Computed values

Compound  Symmetry  System  observed  Functional  Remark  Result
NaLi₃MoO₅  P1̄, No. 2  ion: Li, by: vacancy  -  the learned potential PET-MAD (on structures that it relaxed and DFT didn't)  -  migration barrier for Li by vacancies, by a learned potential 0.67 eV; migration barrier for Li by vacancies in all three directions, by a learned potential 0.86 eV
Cr₄O₁₁  C2/m, No. 12  -  -  r2SCAN+U  -  largest atomic moment 0.70 μB; magnetisation 0.00 T; lead of parallel spins over the best other order -73 meV per magnetic atom
CoCl₃  R3̄, No. 148  -  -  r2SCAN+U  -  formation energy -0.71 eV per atom
Ca₂FeMoO₆  P2₁/c, No. 14  -  -  r2SCAN+U  -  density 4.66 g/cm³; energy above competing phases 15 meV/atom
U₃B₂C₃  Cmmm, No. 65  -  -  DFT-r2SCAN  -  formation energy -0.45 eV per atom
rock-salt CsF  -  -  -  DFT-HSE06  -  net magnetic moment 0.00 μB per atom
Rb2LiScCl6  Fm-3m  -  -  DFT-HSE06  -  calculated band gap 5.35 eV
NiTeO3  R-3  -  -  r2SCAN+rVV10  -  lead of parallel spins over the best other order -18 meV per magnetic atom
K2MnBr6  Fm-3m  -  -  r2SCAN+U  -  formation energy -1.28 eV per atom
EuCl2·2H2O  C2/c  -  -  r2SCAN+D3  the magnetic order is undecided  largest atomic moment 6.83 μB; magnetisation 0.70 T; lead of parallel spins over the best other order 0.0 meV per magnetic atom
Sc₃IrAl₃Si₂  P6̄2m, No. 189  -  -  DFT-PBE  -  net magnetic moment 0.00 μB per atom
ordered Cs₀.₈Li₀.₂Cl  P4/m, No. 83  -  -  r2SCAN+rVV10  -  net magnetic moment 0.00 μB per atom
LaRuGe₃  I4mm, No. 107  -  -  DFT-r2SCAN  -  volume 19.9 Å³ per atom
InSiSe₃  R3̄, No. 148  orbitals: In Se Si  -  r2SCAN+rVV10  -  share of Si p at the top of a free layer's filled states 0.0 %; share of In s at the bottom of a free layer's empty states 35 %; share of In p at the bottom of a free layer's empty states 0.0 %; share of Se s at the bottom of a free layer's empty states 11 %; share of Se p at the bottom of a free layer's empty states 35 %; share of Si s at the bottom of a free layer's empty states 12 %
rock-salt LaTe  Fm3̄m, No. 225  -  band gap 0 eV (NaCl type, a metal, no gap)  r2SCAN+rVV10  -  calculated band gap 0.00 eV
Mn₃Ni₂Sb₂  P4̄m2, No. 115  -  -  DFT-r2SCAN  -  net magnetic moment 0.71 μB per atom
YNi₄In  F4̄3m, No. 216  -  -  DFT-r2SCAN  -  volume 14.2 Å³ per atom
Li2NiCl6  P-31m  -  -  DFT-HSE06  -  calculated least direct gap 1.50 eV
TiBe₄Al  F4̄3m, No. 216  -  -  DFT-r2SCAN  -  formation energy -0.07 eV per atom
Tl₂Cu₃FeSe₄  Cmme, No. 67  -  -  DFT-r2SCAN  -  net magnetic moment 0.00 μB per atom
ZnCoMnO₃  Cc, No. 9  -  -  DFT-r2SCAN  the magnetic order is undecided  net magnetic moment 0.33 μB per atom
Th₇Ni₃As₁₄  Imm2, No. 44  compare: mixture  -  RPBE against the same mixture  -  energy in RPBE above the mixture of its competing phases 21 meV per atom
RbCuSb₂Te₄  R3m, No. 160  -  -  r2SCAN+rVV10  -  net magnetic moment 0.00 μB per atom
K₂AlF₅  P4/mmm, No. 123  -  -  DFT-HSE06  -  calculated least direct gap 8.70 eV